First-principles data

compound, space group, functional, formation energy [eV per atom]
CuSc₃O₆, Pbam, r2SCAN, -3.01
Li₅GaS₄, P2₁/m, r²SCANh, -1.40
PtSnO, P4₂/mmc, r²SCAN+rVV10, -0.87
Ti7Ge, P-6m2, r2SCAN, -0.13